Computed values

compound  system  functional  shortest Rh_ads–Rh_surf distance [Å]  nearest-neighbour Cl_ads–Rh_surf distance [Å]  Rh–Cl bond length in the adsorbate [Å]
RhCl* on CN-precovered Rh(111), 2.0 CN nm⁻²  supercell area of 1.01 nm²  rev-vdW-DF2  2.63  2.37  2.43